* unsupported 2-cation-layer (010) slab cleaved from ferroelectric o-ZrO2 (Pca21), P ∥ c, 2 × (O → 2 F) per face, 27 Å² cell: HSE06 on r²SCAN+rVV10 geometries (remark: not checked against measurements; it may have no barrier to the lower form; only metastable; the k-mesh can miss a band edge) electron affinity (from the bulk band edge, mean of both faces) 5.30 eV
* unsupported 3-cation-layer (001) slab cleaved from ferroelectric o-Hf0.5Zr0.5O2 (Pca21), polar axis [001], Hf planes alternating with Zr planes, 1×2 cell, 1 × (O²⁻ adsorbed on the + face, O²⁻ removed from the − face) per 53 Å² cell: one-shot HSE06 on r²SCAN+rVV10 orbitals and geometries (remark: not checked against measurements; it may have no barrier to the lower form; only metastable; the k-mesh can miss a band edge) electron affinity (from the bulk band edge, polarization's positive face) 3.43 eV, electron affinity (from the bulk band edge, polarization's negative face) 2.67 eV